First-principles data

Task: estimate the rev-vdW-DF2 result for monoclinic ordered GaTe0.25Se0.75 [#8] (uniaxial strain ε = +0.8% along [010]).
Answer: theoretical minimum direct band gap 0.433 eV

Q: What does MACE-MPA-0 (machine-learned potential) give for orthorhombic W2Co3PtNi2 [#25]?
A: The average volume per atom is 12.5 Å³/atom.